formula & symmetry & case & theory & remark & result & experiment \\
\hline
MgSiO$_{3}$ & C2/m, No. 12 & +2.25% [010] uniaxial strain & PBEsol & - & theoretical band gap 4.08 eV & unstrained MgSiO3 (enstatite, Pbca): band gap 8.8 eV (300 K, normal-incidence specular reflectance) \\
BaSrZrTiO$_{6}$ & P4$_{2}$/m, No. 84 & - & rigid-ion Morse (force field) & doubtful & incompressibility 171 GPa & - \\
Al5Sb3As2 & I-4m2 & - & revPBE & - & hole eff. mass (directional harmonic avg.) 0.184 mₑ & - \\
MgGeN$_{2}$ & R3m, No. 160 & biaxially strained by -1% in the (0001) plane & LDA & doubtful & lowest ω$_{opt}$(Γ) (< 0 if imaginary) 158.7 cm^-1 & - \\